Simulation summary

Task: estimate the DFT-LDA result for Mg2SeTe (P4/mmm) (remark: doubtful: it includes the strain energy of another functional's geometry).
Answer: ΔH_f -1.01 eV/atom